DFT results

crystal & symmetry & method & result \\
\hline
Au6 Ca1 In2 & #12 & r²SCAN & imaginary part of the interband dielectric function at 0.5 eV 78; imaginary part of the interband dielectric function at 0.75 eV 73; imaginary part of the interband dielectric function at 1 eV 52; imaginary part of the interband dielectric function at 1.25 eV 36; imaginary part of the interband dielectric function at 1.5 eV 31; imaginary part of the interband dielectric function at 2 eV 21 \\
Mg2Ir3Si & R-3m & r²SCAN & imaginary part of the interband dielectric function at 0.5 eV 83; imaginary part of the interband dielectric function at 0.75 eV 51; imaginary part of the interband dielectric function at 1 eV 37; imaginary part of the interband dielectric function at 1.25 eV 31; imaginary part of the interband dielectric function at 1.5 eV 27; imaginary part of the interband dielectric function at 2 eV 23 \\
Mg3 Ru1 & #59 & r²SCAN & imaginary part of the interband dielectric function at 3 eV 17; imaginary part of the interband dielectric function at 5 eV 4.3 \\
MgAg2Ga2 & C2/m & r²SCAN & imaginary part of the interband dielectric function at 0.5 eV 100; imaginary part of the interband dielectric function at 0.75 eV 63; imaginary part of the interband dielectric function at 1 eV 46; imaginary part of the interband dielectric function at 1.25 eV 37; imaginary part of the interband dielectric function at 1.5 eV 27; imaginary part of the interband dielectric function at 2 eV 20 \\
CrRhO4 & Cmmm & r2SCAN+U & imaginary part of the interband dielectric function at 0.5 eV 19; imaginary part of the interband dielectric function at 0.75 eV 13; imaginary part of the interband dielectric function at 1 eV 14; imaginary part of the interband dielectric function at 1.25 eV 12; imaginary part of the interband dielectric function at 1.5 eV 6.8; imaginary part of the interband dielectric function at 2 eV 3.7 \\
Ba2 Cu3 Ge4 In1 & #115 & r²SCAN & imaginary part of the interband dielectric function at 3 eV 16; imaginary part of the interband dielectric function at 5 eV 7.7 \\
Cr2 W1 & #227 & r²SCAN & imaginary part of the interband dielectric function at 3 eV 25; imaginary part of the interband dielectric function at 5 eV 22 \\
Ca3 N2 Sn2 & #11 & r²SCAN & imaginary part of the interband dielectric function at 3 eV 7.4; imaginary part of the interband dielectric function at 5 eV 5.9 \\
Au1 Ca4 In1 N2 & #38 & r²SCAN & imaginary part of the interband dielectric function at 0.5 eV 24; imaginary part of the interband dielectric function at 0.75 eV 17; imaginary part of the interband dielectric function at 1 eV 16; imaginary part of the interband dielectric function at 1.25 eV 12; imaginary part of the interband dielectric function at 1.5 eV 11; imaginary part of the interband dielectric function at 2 eV 8.8 \\
Ag1 Pt2 Rh1 & #123 & r²SCAN & imaginary part of the interband dielectric function at 3 eV 12; imaginary part of the interband dielectric function at 5 eV 4.6 \\
Bi1 Ga1 Mg6 & #38 & r²SCAN & imaginary part of the interband dielectric function at 3 eV 8.4; imaginary part of the interband dielectric function at 5 eV 1.6 \\
Ni3Cu & R-3m & r²SCAN & imaginary part of the interband dielectric function at 0.5 eV 77; imaginary part of the interband dielectric function at 0.75 eV 34; imaginary part of the interband dielectric function at 1 eV 25; imaginary part of the interband dielectric function at 1.25 eV 27; imaginary part of the interband dielectric function at 1.5 eV 23; imaginary part of the interband dielectric function at 2 eV 21 \\
Au1 Ga1 O1 Y4 & #63 & r²SCAN & imaginary part of the interband dielectric function at 0.5 eV 12; imaginary part of the interband dielectric function at 0.75 eV 26; imaginary part of the interband dielectric function at 1 eV 33; imaginary part of the interband dielectric function at 1.25 eV 31; imaginary part of the interband dielectric function at 1.5 eV 27; imaginary part of the interband dielectric function at 2 eV 19 \\
Ir1 Mg1 Ni1 Zn1 & #216 & r²SCAN & imaginary part of the interband dielectric function at 0.5 eV 26; imaginary part of the interband dielectric function at 0.75 eV 36; imaginary part of the interband dielectric function at 1 eV 38; imaginary part of the interband dielectric function at 1.25 eV 29; imaginary part of the interband dielectric function at 1.5 eV 22; imaginary part of the interband dielectric function at 2 eV 17 \\
C4 Ta1 V5 & #12 & r²SCAN & imaginary part of the interband dielectric function at 0.5 eV 78; imaginary part of the interband dielectric function at 0.75 eV 46; imaginary part of the interband dielectric function at 1 eV 35; imaginary part of the interband dielectric function at 1.25 eV 34; imaginary part of the interband dielectric function at 1.5 eV 28; imaginary part of the interband dielectric function at 2 eV 21 \\
Au5 Ir1 Zn6 & #12 & r²SCAN & imaginary part of the interband dielectric function at 0.5 eV 116; imaginary part of the interband dielectric function at 0.75 eV 72; imaginary part of the interband dielectric function at 1 eV 44; imaginary part of the interband dielectric function at 1.25 eV 29; imaginary part of the interband dielectric function at 1.5 eV 19; imaginary part of the interband dielectric function at 2 eV 11 \\